HCl-covered AlN(10-10) (9.7 HCl/nm², initially bare), removal of one surface atom as AlCl3(g), surface area of 0.93 nm² per cell; rev-vdW-DF2//r2SCAN+rVV10 (remark: not checked against measurements; a rebuilt layer, which a real surface needn't reach; an upper bound); removal energy of the most easily removed site found, with surface species providing any ligands 1.04 eV
bare TiN(100), reaction Mo(MeCp)(CO)2(NO) → O* + C8H7MoNO2* (Mo(MeCp)(CO)2(NO) = dicarbonyl(methylcyclopentadienyl)(nitrosyl)molybdenum) at a full inhibitor layer of bis(dimethylamino)dimethylsilane (bound by SiMe2(NMe2)2 → SiC4H12N* + C2H6N*; 1.1 per nm²), less one molecule per cell,, 1.78 nm² cell, gas at 10 Pa; transition-state theory on optB88-vdW//r2SCAN+rVV10 (remark: not checked against measurements; an unconfirmed saddle; its electronic state is in doubt; with estimated vibrations); log₁₀ of the net reaction rate per surface site (s⁻¹) at 150 °C, side reactions ignored 4.2; log₁₀ of the net reaction rate per surface site (s⁻¹) at 250 °C, side reactions ignored 4.1; log₁₀ of the net reaction rate per surface site (s⁻¹) at 350 °C, side reactions ignored 3.9
ferroelectric orthorhombic (Pca2_1) Hf0.5Zr0.5O2(001) sandwiched between CoAl(110) electrodes under short-circuit conditions, 8 cation planes thick, ordered alloy, CsCl-type CoAl strained to fit the film, abrupt single-domain model, polarization counted from cubic fluorite, planes counted from the interface that the polarization points away from; r2SCAN+rVV10 (remark: not checked against measurements; the electrode is strained by up to 6.9%); average Bader charge of the cations in cation plane 7 2.67 e; average Bader charge of the cations in cation plane 8 2.37 e
a-Ga-Zn-O (cation ratio Ga:Zn = 1:2), O atom (bonded to 1 Ga and 3 Zn at 1.88 to 2.18 Å), defect-free quenched configuration #1; LAK on r2SCAN geometries (remark: such values missed their lab check; a learned potential made the glass); nuclear quadrupole coupling constant C_Q of ¹⁷O -2.16 MHz
Cl-covered Co(0001) (7.1 Cl atoms per nm² on the terrace), etch step *CoCl + *Cl → CoCl2(g) (the Co is an adatom, and takes Cl from the terrace), surface area of 0.84 nm² per cell; r2SCAN+rVV10 (remark: not checked against measurements); reaction energy to the adsorbed product in its most stable configuration found -0.14 eV
polar orthorhombic (Pca21) HfO2 with In on 6.25% of the cation sites and compensating vacancies on 1.56% of the O sites, fully relaxed, one Hf30In2O63 SQS, uniform shift-across (SA) switching path through Pbcm, O passing through the cation planes; r2SCAN+rVV10 (remark: not checked against measurements); energy barrier to polarisation reversal, ΔE_b 180.3 meV per formula unit; energy of the polarization-reversed state with respect to the starting state, for a fixed dopant arrangement 11.9 meV per formula unit; spontaneous polarisation along c, taken as half the switched charge 68.4 μC/cm2
asymmetric 41° GB in hcp Ru with (1 0 -1 -2) of one grain parallel to (-1 6 -5 -16) of the other; LAK + Landauer transport (remark: the same calculation in r2SCAN missed its lab check); RA product 0.703 fΩ m²; average electron reflection coefficient, incident from the (1 0 -1 -2) grain 55.1 %; average electron reflection coefficient, incident from the (-1 6 -5 -16) grain 55.6 %; G/A (Landauer) 0.7864 ×10¹⁵ S/m²
O atom loss from gas-phase CoOF⁻ to give CoF⁻; ωB97M-V//ωB97X-D3(BJ) (remark: not checked against measurements; unsure, as CCSD(T) disagrees); E_diss at 0 K 5.48 eV
clean NiSi(010) slab (Miller indices referred to the Pnma cell with b shortest), Br atom (in Br3Si; bonded to Si, and to Ni of the surface) of reacted SiBr4 (split into Br3Si (on Ni and Si) and Br (on Si)), coverage = 0.89/nm2; RPBE ΔSCF on r2SCAN+rVV10 geometries (remark: not checked against measurements; the thin slab distorts; the surface is metastable, as it has a lower form; other products may be lower); chemical shift of the bromine 3d5/2 binding energy relative to bromine bonded to silicon in SiBr4 vapour, corrected by adding the work function of the adsorbate-free surface -2.18 eV
AlH3(N(CH3)3) on W(110); optB88-vdW//rev-vdW-DF2 (remark: the same calculation in rev-vdW-DF2 missed its lab check); adsorption energy E_ads (negative = bound) -3.68 eV; ΔE_form (ref. Al(s), CH4(g), NH3(g), H2(g)) -1.30 eV
Ag1 Zr2 in I4/mmm, r2SCAN-optimized geometry; DFT (PBEsol); ρ₀λ product along a (constant mean free path approximation) 16.5 ×10⁻¹⁶ Ω m²; c-axis ρ₀λ figure of merit in the constant-mean-free-path approximation 13.6 ×10⁻¹⁶ Ω m²; ratio λ/⟨σ⟩ of mean free path to direction-averaged conductivity (constant λ) 15.4 ×10⁻¹⁶ Ω m²
InGaZnO4 in P2/m, S on O's site, with its cations ordered, in its lowest form at each charge; r2SCAN meta-GGA (remark: not checked against measurements); relaxation volume in charge state 0 14.0 Å3; dE_f/dε for biaxial strain in the (001) plane, tension positive, q = 0 -17 meV/%; dE_f/dε (uniaxial stress ∥ [100], tensile ε > 0, q = 0) -8 meV/%
otherwise Cl-terminated Si(001)-(2×1), reaction AsH3(g) → AsH2* + H* (dissociative adsorption) at the two atoms of one dimer (bare Si and bare Si), A = 2.36 nm² per surface cell; r2SCAN+rVV10 (remark: not checked against measurements); E_ads of the unreacted molecule (negative = bound) -1.17 eV; E_rxn (product vs. separated reactants) -2.67 eV
orthorhombic Pt3Si, relaxed using the r2SCAN functional, c the shortest axis and b the longest; PBEsol + Boltzmann transport with a constant mean free path (remark: the same calculation in r2SCAN missed its lab check; a component's sign depends on the scattering that is assumed); ordinary R_H (B ∥ a, B → 0, 295 K) 4.50 ×10⁻¹⁰ m³/C; ordinary R_H at 295 K (H ∥ b, low-field limit, negative if electron-like) 1.02 ×10⁻¹⁰ m³/C; R_H (ordinary, B → 0, B ∥ c, T = 295 K, negative if electron-like) 10.7 ×10⁻¹⁰ m³/C; orientationally averaged weak-field ordinary Hall coefficient at 295 K 5.39 ×10⁻¹⁰ m³/C
amorphous SiO2 with 4.1 OH/nm², inhibitor layer of (diethylamino)trimethylsilane (bound by SiMe3(NEt2) + H* → SiC3H9* + C4H11N), grafting density 0.7 molecules/nm², 1.45 nm² simulation cell; r2SCAN+rVV10 (remark: one patch of a glass that a learned potential made; the slab has a lower form); fraction of the surface shadowed by the molecules' van der Waals spheres 0.20; maximum pinhole diameter 10.1 Å; average height of each molecule's highest atom above the surface 2.7 Å
W_2 on clean monoclinic HfO2(-111), lowest-energy geometry found, no chemical reaction with the support; rev-vdW-DF2 (remark: the same calculation in r2SCAN+rVV10 missed its lab check; rests on an intact structure that is metastable against reacting with the surface); cluster binding energy per atom vs. separated adatoms on the surface (positive = bound) 1.87 eV; single-atom removal energy, referenced to an isolated adatom on the surface 3.75 eV; formation energy per atom with respect to bulk metal 4.22 eV; energy released per atom on forming the adsorbed cluster from free gas-phase atoms (positive if exothermic) 4.51 eV
oxygen vacancy (V_O) close to the interface between amorphous Al2O3 and amorphous InGa3Zn2O8, 2.0 Å into the amorphous Al2O3 from interface 1, total charge +1, reaction: H in the O vacancy → the vacancy + H on a nearby anion; r2SCAN + transition-state theory with a kT/h prefactor (remark: one path at one site in one model; the products have a lower arrangement; not checked against measurements); log10(k_rev/s⁻¹) with zero-point energy correction at 125 °C 3.7; log10(k_rev/s⁻¹) with zero-point energy correction at 400 °C 7.7
germanium in Fd-3m, pure shear stress on the (001) plane in the [110] direction; RPBE (remark: not checked against measurements); engineering shear strain at peak shear stress 24.5 %
clean Mo(110), one impact of a neutral 15 eV Ar atom, impact along the surface normal, target point offset 0.1 Å from the highest Mo, initial lateral distances 0.10 Å to top Mo and 1.47 Å to subsurface Mo (2.1 Å deep), substrate temperature 0 K, depths referenced to the highest host atom, positive inward; r2SCAN molecular dynamics (remark: one trajectory, not a mean); projectile d_NN (t = 69.6 fs) 3.83 Å; projectile d_NN (t = 83.6 fs) 4.32 Å
amorphous Ti54Si36N10, melt-quenched; LDA on PBEsol geometries (remark: a learned potential made the glass); density of states at the Fermi energy N(E_F) 0.67 states/(eV atom)
wurtzite-type Al0.67Sc0.33N with gallium substituted on 8.33% of the cation sites, zero pressure, one Al28Sc16Ga4N48 SQS, single-domain state; r2SCAN+rVV10 (remark: not checked against measurements); stress-form piezoelectric constant (e33) 2.46 C/m2; stress-form piezoelectric constant (e31) -0.73 C/m2; stress-form piezoelectric constant (e15) -0.25 C/m2; effective e31 of a clamped film -2.28 C/m2
the gas-phase protolysis MoCl4 + HI → MoCl3I + HCl; transition-state theory with Eckart tunneling on r2SCAN-D4//ωB97X-D3(BJ) (remark: the same calculation in ωB97M-V missed its lab check on rates); log10 k_HPL at 100 °C (k in cm³/molecule/s) -20.9; log10 k_HPL at 200 °C (k in cm³/molecule/s) -19.1; log10 k_HPL at 300 °C (k in cm³/molecule/s) -17.9; log10 k_HPL at 400 °C (k in cm³/molecule/s) -17.0
the gas-phase dissociative electron attachment e⁻ + AlMe2(OSiH3) → AlMe2⁻ + SiH3O; ωB97M-V//ωB97X-D3(BJ) (remark: not checked against measurements); minimum energy thermochemically required for the reaction at 0 K 5.02 eV
hexagonal La2O3 in P-3m1, N on O's site, charge 0, spin 1/2, on the O site with 6 La at a mean 2.73 Å, about D3d symmetry, nucleus: N with 6 La at 2.76 to 2.77 Å and 6 O at 3.14 to 3.15 Å, part of the defect and with the most spin; DD-PBE0 on HSE06 geometries; ¹⁴N isotropic hyperfine coupling constant 12.0 MHz; ¹⁴N dipolar HFCC A_dip (A∥ = A_iso + 2A_dip) 35.6 MHz; ¹⁴N quadrupole coupling constant e²qQ/h 6.27 MHz; Voronoi spin population of the atom 0.896 electrons
gas-phase proton-transfer reaction WOF4 + CH3OH → WO(CH3O)F3 + HF; r2SCAN-D4//ωB97X-D3(BJ) (remark: the same calculation in ωB97M-V missed its lab check on activation energies; the saddle lies below the separated products); 298 K activation enthalpy for the singlet channel measured from the separated-reactant asymptote -11.0 kJ/mol
D1a WNi4, r2SCAN-optimized geometry; HSE06 + Boltzmann transport with a constant relaxation time (remark: the same calculation in r2SCAN missed its lab check on Hall coefficients for a constant mean free path); ordinary R_H (B ∥ a, B → 0, 295 K) 2.44 ×10⁻¹⁰ m³/C; R_H (ordinary, B → 0, B ∥ c, T = 295 K, negative if electron-like) 1.13 ×10⁻¹⁰ m³/C; orientationally averaged weak-field ordinary Hall coefficient at 295 K 2.01 ×10⁻¹⁰ m³/C
F atom loss from gas-phase SOF2⁻ to give SOF⁻; ωB97M-V//ωB97X-D3(BJ) (remark: not checked against measurements); E_diss at 0 K 3.79 eV
removal of one hydrogen atom from an isolated GaHF2 molecule to leave GaF2; ωB97M-V//ωB97X-D3(BJ) (remark: not checked against measurements); bond dissociation energy at 0 K 3.38 eV
tetragonal P4mm KNbO3(001) ferroelectric capacitor with Al(001) electrodes under short-circuit boundary conditions, 17 cation planes thick, ending in KO, fcc Al strained to fit the film, abrupt single-domain model; TASK on r2SCAN+rVV10 geometries (remark: not checked against measurements; an electrode reconstructed; sensitive to the k-mesh; carriers spilled into the film in r2SCAN+rVV10, so barriers and fields reflect a pinned band edge, not the interface); out-of-plane electric field E_z inside the film (negative if antiparallel to P) -0.8 MV/cm
cobalt disilicide in Fm-3m, free-standing (111) slab, 0.61 nm thick,, conduction along [1-21] at 300 K, slab of 6 atomic layers cleaved to leave Si 0.77 Å above the underlying Co plane on each face, ordered array of 8.2 H adatoms per nm² on the upper face; r2SCAN meta-GGA (remark: not checked against measurements); ballistic conductance normalised to width 4.10 G₀/nm; specific ballistic conductance G_b/A 0.518 ×10¹⁵ S/m²; conductance per unit cross section relative to bulk in the ballistic limit 0.638; conductivity ratio σ/σ_bulk assuming equal, constant relaxation times 0.676; ballistic conductance normalised by that of the bare film for the same transport direction 0.500
the gas-phase reaction GeCl3(OH) → GeCl2(OH) + Cl; a collision-limit estimate on PBE0-D3(BJ) (remark: not checked against measurements); log10 of the upper limit to the high-pressure-limit rate constant (s⁻¹) at 200 °C -23.7; log10 of the upper limit to the high-pressure-limit rate constant (s⁻¹) at 300 °C -16.5; log10 of the upper limit to the high-pressure-limit rate constant (s⁻¹) at 400 °C -11.5
oxygen vacancy (V_O) close to the interface between amorphous SiO2 and amorphous InGaZnO4, d = 1.3 Å from interface 1 into a-InGaZnO4, first shell 1 Ga / 2 In; HISS (remark: one site in one model; the glass itself may hold the carrier; not converged with the cell's size; a lower structure may be missing; the same calculation in HSE06 missed its lab check); (+2/0) charge transition level above the a-InGaZnO4 VBM 3.35 eV